Computed values

* FeCo5Ga2 (I4/mmm), Ge substituting for Ga, 1 in 8: PET-OMat-S (machine-learned potential) substitution energy 0.28 eV
* manganese aluminium boride (P4/mbm, No. 127), Re replacing Mn, substitution level 1/12: r2SCAN meta-GGA (remark: doubtful: it includes the strain energy of another functional's geometry) substitution energy 0.21 eV